PBEsol+SOC predicts that rhombohedral NiCN2 (R-3m, rhombohedral) has a net spin moment of 0.00 Bohr magnetons per atom.

r2SCAN predicts that Ga3AlP2As2 (R3m) (+2% biaxial strain in the (11-20) plane) has a strain energy Es of 9.274 meV atom⁻¹ and an avg. in-plane stress (+ = tension) of 3.364 GPa.

vdW-DF2 gives YCu4Ga (Cmmm) an electronic density of states near the Fermi level (within about 0.2 eV) of 0.454 states/eV per atom.

HSE06 predicts that tetragonal zinc scandium indium nitride ZnSc2InN (P4/mmm, tetragonal) has an E_form of -0.81 eV atom⁻¹.